First-principles data

Task: estimate the PBEsol result for the band of the bend of OH bonded to Si (the lower in wavenumber of 2 such; one mode per cell) at the reacting site after the step O-H* + SiH3(NiPr2) → O-SiH3* + HNiPr2 on α-cristobalite SiO2(101) with 4.9 single silanols per nm² (1.6 nm² cell) (remark: such values missed their lab check in r2SCAN+rVV10; the product may have lower forms; less sure, as it couples to atoms that were held).
Answer: harmonic wavenumber 874 cm-1

Q: What does r²SCAN+rVV10 give for an isolated slab with 8 metal-atom layers built from bulk P21/c HfO2 in the (011) orientation (NH3 adsorbed on both faces, 1 per 37 Å² on each) (remark: not checked against measurements)?
A: The mean bond length of NH2 bound to 2 cations (at the surface) is 2.28 Å, the mean Bader charge of NH2 bound to 2 cations (at the surface) is -0.59 e, the mean bond length of O bound to 3 cations (at the surface) is 2.10 Å, the mean Bader charge of O bound to 3 cations (at the surface) is -1.31 e, the mean bond length of OH bound to 1 cation (at the surface) is 1.95 Å and the mean Bader charge of OH bound to 1 cation (at the surface) is -0.66 e.

Task: estimate the PBEsol + a Boltzmann size-effect model result for FeSi-type AlPd (orientation-averaged, single crystal, diffuse surface scattering (p = 0)) (remark: not checked against measurements; its bulk resistivity comes from a calculation that missed its lab check; leaves out conduction by topological surface states).
Answer: thin-film resistivity at 295 K (5 nm thick) 31.1 μΩ cm, thin-film resistivity at 295 K (10 nm thick) 22.7 μΩ cm, thin-film resistivity at 295 K (20 nm thick) 18.0 μΩ cm and thin-film resistivity at 295 K (50 nm thick) 15.1 μΩ cm

Q: What does ωB97M-V/C-PCM//B3LYP-D4 give for aqueous-phase Si–N bond scission by F⁻/NH4⁺ in the SiN_x model cluster Si(NH2)3-NH2 (extra explicit H2O: 3, etchant: 1 mol/L, preassociated, mechanism: associative) (remark: this method missed its lab check; the change with temperature is unreliable; ωB97M-V's Si-N barriers are far below those from measured etch rates)?
A: The log10 of the Eyring rate per bond in s⁻¹ (80 °C, 1 mol/L of preassociated etchant) is 4.6.

Q: What does rev-vdW-DF2//r²SCAN+rVV10 give for the reaction [C2H3O2]* + HfCpCl3 → Cl* + [C2H3O2]Hf(C5H5)Cl2 (HfCpCl3 = trichloro(cyclopentadienyl)hafnium) at a full inhibitor layer of acetic acid (bound by AcOH + NH2* → C2H3O2* + NH3; 4.3 per nm²), less one molecule per cell, on amorphous Si3N4 with surface densities of 4.3 NH2 and 4.3 NH per nm² (1.16 nm² supercell) (remark: not checked against measurements; its edge-sharing tetrahedra may be unusually reactive; one patch of a glass that a learned potential made; the slab has a lower form)?
A: The transition-state energy (relative to the separated reactants) is 0.74 eV, the activation barrier (from the adsorbed state) is 1.91 eV, the reaction energy (from the separated reactants to the adsorbed products) is -0.69 eV and the reaction energy (from the separated reactants to the separated products) is 0.08 eV.

Q: What does RPBE + transition-state theory with a kT/h prefactor give for a C dangling bond (backed by three Si) near the interface of SiO2 on the polar faces of 4H-SiC (0.8 Å into the 4H-SiC from interface 2, the C face, (000-1), of 4H-SiC against SiO2, total charge 0, reaction: C• + HF → C-F + H) (remark: one path at one site in one model; not checked against measurements)?
A: The log10 of the zero-point-corrected forward rate per second (at 125 °C) is -16.6, the log10 of the zero-point-corrected forward rate per second (at 400 °C) is -4.3, the log10 of the zero-point-corrected reverse rate per second (at 125 °C) is 3.2 and the log10 of the zero-point-corrected reverse rate per second (at 400 °C) is 7.4.

Task: estimate the LAK on r²SCAN geometries result for an O atom (bonded to 1 In and 3 Zn; 3.04 Å from the defect) at interstitial H (charge +1; as a hydroxyl; nearest metals Ga at 2.4 Å, Zn at 2.4 Å, Zn at 2.6 Å, Zn at 2.9 Å and Zn at 3.2 Å) in a-InGaZnO4 obtained at a quenching rate of 270 K ps⁻¹ (remark: such values missed their lab check; a learned potential made the glass).
Answer: quadrupole coupling C_Q of ¹⁷O 1.07 MHz

Task: estimate the ωB97M-V/C-PCM//B3LYP-D4 result for the aqueous cleavage of the Ge-Ge bond of GeH2(OH)-GeH3 (a cluster model of germanium) by F⁻ (3 further explicit waters, etchant at 1 mol/L, associative path) (remark: this method missed its lab check; ωB97M-V's barriers for Ge and SiGe are far above those from measured etch rates).
Answer: Gibbs energy barrier at 25 °C (largest rise from the reactants or any minimum reached first) 106.1 kJ/mol and log10 of the Eyring rate per bond in s⁻¹ (25 °C, 1 mol/L of etchant) -5.8

Q: What does transition-state theory on ωB97M-V give for the gas-phase reaction Zr(OMe)3(OiPr) → ZrH(OMe)3 + Me2CO (remark: not checked against measurements; the saddle lies below the separated products)?
A: The log10 of the high-pressure rate constant in s⁻¹ (200 °C) is -7.4, the log10 of the high-pressure rate constant in s⁻¹ (300 °C) is -3.8 and the log10 of the high-pressure rate constant in s⁻¹ (400 °C) is -1.3.

Q: What does r²SCAN+rVV10 give for a surface Si atom (bonded to 4 Ni and Si, and to C of the adsorbate; 0.1 Å below the adsorbate-free surface's top heavy atom) beside intact adsorbed W(CO)6 on clean NiSi(010) (Pnma setting, b the shortest axis) (coverage 0.89 × 10¹⁴ cm⁻²) (remark: the thin slab distorts; the surface is metastable, as it has a lower form; a bond of the surface opens)?
A: The shortest bond length Si-Ni is 2.28 Å, the longest bond length Si-Ni is 2.38 Å, the bond length Si-Si is 2.51 Å and the bond length Si-C (to the adsorbate) is 1.85 Å.

Task: estimate the rev-vdW-DF2 result for Mo/Ru(0001) (single adatom, 1 ML H in fcc hollows) (remark: the same calculation in r2SCAN+rVV10 missed its lab check on metal adatoms; the adatom is metastable, as it's lower once it enters or rearranges the surface).
Answer: adsorption energy from the free atom (negative if bound) -3.616 eV

Q: What does harmonic transition-state theory on optB88-vdW//rev-vdW-DF2 give for the reaction SiCl* → Cl* + Si* on Si-terminated hexagonal MoSi2(10-11) (remark: the same calculation in rev-vdW-DF2 missed its lab check on barriers)?
A: The log10 of the forward rate constant in s⁻¹ (200 °C) is 5.0, the log10 of the forward rate constant in s⁻¹ (300 °C) is 6.3, the log10 of the forward rate constant in s⁻¹ (400 °C) is 7.3 and the log10 of the backward rate constant in s⁻¹ (300 °C, per site at unit coverages) is 5.0.

Q: What does PBEsol on r²SCAN+rVV10 geometries give for a short-circuited capacitor of tetragonal P4mm BaTiO3(001) with Ir-terminated IrAl(001) electrodes (16 cation planes thick, ending in TiO2 below and BaO above, CsCl-type IrAl strained to fit the film, abrupt single-domain model, at the bottom electrode) (remark: the same calculation in r2SCAN+rVV10 missed its lab check; the electrode is strained by up to 6.2%; a band edge may be pinned at the Fermi level; carriers spilled into the film in r2SCAN+rVV10, so barriers and fields reflect a pinned band edge, not the interface; includes any change in the interface's bonding)?
A: The change in the electron barrier on polarization switching (pointing away from the electrode minus toward it) is 0.38 eV.

Task: estimate the LAK ΔSCF on r²SCAN geometries result for an O atom (neighbours Ga at 1.88 Å (which has 3 O), Ga at 1.93 Å (5 O), Ga at 1.98 Å (5 O), Ga at 2.27 Å (5 O); 2.89 Å from the defect) at interstitial H (charge -1; as H on metal; nearest metals Ga at 1.5 Å, Ga at 2.9 Å, Ga at 2.9 Å, Ga at 3.0 Å and Ga at 3.0 Å) in am-Ga2O3 (remark: not checked against measurements; a learned potential made the glass; usually not the lowest form at this charge; includes a lasting rearrangement of the glass; without the cell's charged background, about 0.2 eV higher per unit of positive charge).
Answer: core-level O 1s binding-energy shift (relative to its element's mean in the defect-free film) 0.60 eV

Q: What does PBEsol on rescaled r²SCAN geometries give for an unsupported 2.2-nm-thick nanosheet with (111) faces, made of metallic rhodium (Rh) [Fm-3m, no. 225] (10 ML, T = 300 K, I ∥ [10-1]) (remark: not checked against measurements; functionals differ widely on its moments)?
A: The ballistic conductance per width (Fermi level shifted by -0.2 eV) is 55.0 G₀/nm, the ballistic conductance per width (Fermi level shifted by -0.1 eV) is 54.5 G₀/nm, the ballistic conductance per width (Fermi level shifted by +0.1 eV) is 51.6 G₀/nm and the ballistic conductance per width (Fermi level shifted by +0.2 eV) is 51.8 G₀/nm.

Task: estimate the RPBE//rev-vdW-DF2 result for the reaction CH3N(CH)CH2* → CH3N(C)CH2* + H* on Ni-terminated δ-Ni2Si(100) (axes b < a < c).
Answer: activation barrier from the adsorbed reactant 1.15 eV

Q: What does LDA give for polar orthorhombic (Pca21) ZrO2 with Co on 6.25% of the cation sites and compensating vacancies on 3.12% of the O sites (stress-free, one quasi-random Zr30Co2O62 cell, uniform polarization reversal through the tetragonal structure) (remark: not checked against measurements)?
A: The energy of the reversed state relative to the start, with the dopants left in place is 13.7 meV per formula unit and the spontaneous polarization (half the charge switched along c) is 47.2 μC/cm².

Task: estimate the ωB97X-D3(BJ) result for gaseous V(NH2)⁻ (quartet, anion of: amidovanadium).
Answer: harmonic wavenumber (mode 1 of 6 in ascending order) 338 cm-1, harmonic wavenumber (mode 2 of 6 in ascending order) 461 cm-1, harmonic wavenumber (mode 3 of 6 in ascending order) 575 cm-1, harmonic wavenumber (mode 4 of 6 in ascending order) 1545 cm-1, harmonic wavenumber (mode 5 of 6 in ascending order) 3514 cm-1 and harmonic wavenumber (mode 6 of 6 in ascending order) 3605 cm-1

Task: estimate the PBEsol on HSE06 geometries result for a P-site vacancy (V(P)) in zinc-blende indium monophosphide [F-43m, no. 216] (charge 0, spin 1/2, about D2d symmetry, nucleus: P with 4 In at 2.56 to 2.65 Å, 2.65 Å from the atom with the most spin, mean of 4 alike) (remark: this charge is never the stable one; a mean over unlike nuclei or directions).
Answer: net spin on the atom (in its Voronoi cell) -0.002 electrons

Q: What does PBEsol (partly with r²SCAN force constants) + T-matrix and Boltzmann transport give for Pd substituting for Si (Pd(Si)) in β-carborundum (q = +2, defect density 1×10²⁰ cm⁻³, without phonon-carrier scattering) (remark: the same calculation in r2SCAN missed its lab check on dopants that give free carriers; the defect's scattering is probably a little low; may not be converged in the phonon mesh; from a small supercell, whose images affect the defect strongly)?
A: The lattice thermal conductivity at 200 K is 250 W/(m K), the lattice thermal conductivity at 400 K is 150 W/(m K) and the lattice thermal conductivity at 600 K is 109 W/(m K).

Q: What does r²SCAN on RPBE geometries give for hydrogen interstitial at an ⟨a⟩ edge dislocation with (0001) glide plane in cobalt metal (Co) [P63/mmc, no. 194] (Burgers vector b = 1/3⟨11-20⟩, dislocation line ∥ ⟨1-100⟩, glide plane (0001), defect spacing along the line 8.7 Å) (remark: this method missed its lab check in other metals; this method wrongly puts fcc cobalt below hcp)?
A: The binding energy to the dislocation (positive if they attract) is 0.04 eV.

Q: What does optB88-vdW//r²SCAN+rVV10 give for the reaction nPrCOOH → C4H7O2* + H* (by C-H scission; nPrCOOH = butanoic acid) on clean molybdenum (110) surface (1.12 nm² supercell) (remark: not checked against measurements)?
A: The reaction energy (from the separated reactants to the adsorbed products, with the surface annealed) is -1.88 eV.

Q: What does r²SCAN + a Boltzmann size-effect model give for Al2LiRh [Fm-3m, no. 225] (monocrystalline with (001) top facet, current flow in the plane of that facet and normal to [110], zero surface specularity) (remark: not checked against measurements; its bulk resistivity comes from a calculation that missed its lab check)?
A: The thin-film resistivity at 295 K (5 nm thick) is 17.2 μΩ cm, the thin-film resistivity at 295 K (10 nm thick) is 13.1 μΩ cm and the thin-film resistivity at 295 K (20 nm thick) is 10.8 μΩ cm.

Task: estimate the HSE06 result for an adatom of Cl on free-standing puckered monolayer GeS (remark: one charge is never the lowest in HSE06 (negative U); such values missed their lab check).
Answer: transition level above valence band (+1/0) 1.15 eV, transition level below conduction band (+1/0) 1.31 eV, transition level relative to the vacuum level (+1/0) -4.44 eV, transition level above valence band (0/-1) 1.00 eV, transition level below conduction band (0/-1) 1.45 eV and transition level relative to the vacuum level (0/-1) -4.59 eV

Q: What does binary-encounter-Bethe (BEB) theory on Hartree-Fock orbitals with an ωB97M-V threshold give for gaseous RuF4 (name: ruthenium tetrafluoride) (remark: not checked against measurements; Hartree-Fock's electronic state may differ from DFT's)?
A: The total electron-impact ionization cross section at 15 eV is 0.162 Å², the total electron-impact ionization cross section at 20 eV is 0.821 Å², the total electron-impact ionization cross section at 30 eV is 3.08 Å², the total electron-impact ionization cross section at 50 eV is 5.71 Å², the total electron-impact ionization cross section at 70 eV is 6.89 Å² and the total electron-impact ionization cross section at 100 eV is 7.55 Å².

Task: estimate the PBEsol result for the B interstitial (B(i)) in cubic scandium(III) oxide (lowest-energy structure on the migration pathway) (remark: a rival form or path lies close; not checked against measurements).
Answer: relaxation volume (charge +3, Fermi level at the valence band top) 11.7 Å³ and relaxation volume (charge +3, Fermi level at the conduction band bottom) 14.6 Å³

Q: What does HSE06 give for interstitial H near the HfO2/Si(001) interface (0.3 Å into the Si from interface 1, the upper (001) face of Si against HfO2, bonded to 1 O at charge +1, bonded to 2 Hf at charge -1, Fermi level at the VBM of Si, against H2 molecules) (remark: one site in one model; a lower state of another sort isn't counted; not checked against measurements)?
A: The formation energy (charge 0) is 1.92 eV.

Q: What does ωB97M-V//ωB97X-D3(BJ) give for gaseous SnCl(OMe2) (name: chloro(dimethyl ether)tin) (remark: not checked against measurements)?
A: The adiabatic electron affinity (the anion is in loosely held pieces) is 1.00 eV.

Q: What does DLPNO-CCSD(T)/CBS//B3LYP-D4 plus ωB97M-V/SMD solvation give for the formation of SiF3(OSiH3) and SiH3(OH) from HF and SiF2(OSiH3)2 in aqueous solution (1 M undissociated species in pure water, implicit solvent only) (remark: checked against only a few measurements; the continuum hydrates HF too weakly)?
A: The Gibbs energy of reaction at 25 °C is -13.4 kJ/mol.

Task: estimate the r2SCAN result for tungsten silicide (WSi2) [I4/mmm, no. 139] (C11b structure, uniaxial strain perpendicular to (100), in-plane lattice parameters fixed) (remark: past the first instability in r2SCAN).
Answer: in-plane normal stress (along [010], at the highest stress, positive in tension) 15.7 GPa, in-plane normal stress (perpendicular to [010] in the plane, at the highest stress, positive in tension) 11.2 GPa, shortest Si-Si distance (among the unstrained crystal's neighbours, at the highest stress) 2.52 Å, longest Si-Si distance (among the unstrained crystal's neighbours, at the highest stress) 2.87 Å, shortest W-Si distance (among the unstrained crystal's neighbours, at the highest stress) 2.64 Å and longest W-Si distance (among the unstrained crystal's neighbours, at the highest stress) 2.82 Å

Task: estimate the r2SCAN result for A15 Nb3Al [Pm-3n] (remark: the lattice has imaginary phonons at 295 K in one or more functionals).
Answer: lattice constant a 5.184 Å
When it is measured, a = 5.186 Å (Cr3Si type, annealed).

Task: estimate the r2SCAN result for V_O in Pt(111)/a-HfO2/Pt(111) (interface #1, 3.5 Å from the electrode's outermost atomic layer, in amorphous HfO2, CN = 3 (Hf), 9.9×10¹³/cm²) (remark: one site in one model; includes another atom's leaving its site; only its sign was checked against measurements).
Answer: shift of the electron barrier (positive if the effective work function rises) -0.43 eV